DFT results

## chlorinated monoclinic HfO<sub>2</sub>(-111) slab with a terminal Cl density of 2.3 nm⁻² and a bridging Cl density of 6.9 nm⁻², reaction Cl* + aniline → NHPh* + HCl, in-plane cell area 1.31 nm²
rev-vdW-DF2//r2SCAN+rVV10 results
remark: r2SCAN+rVV10 missed its lab check on barriers; a lower path may exist; includes the strain of a crowded layer; the saddle may be that of another motion
activation barrier (from the adsorbed state): 1.50 eV
transition-state energy (relative to the separated reactants): 0.91 eV